Bi2O2ClBr (space group P4mm) by r2SCAN+D3(BJ) → computed band gap 2.75 eV
Ni2YGe (space group P63/mmc), (10-10) surface plane, 3.5 Å film by HSEsol (remark: doubtful: it includes the strain energy of another functional's geometry) → surface energy γ 2.09 J/m^2
RhLiNaKH6 (space group F-43m) by LDA → compression modulus 41 GPa
Sn4TaSe10 (space group P-3m1), Cl(Se) center (site 2 of 5), 1 in 30 by r2SCAN+rVV10 → substitution energy E_sub -0.66 eV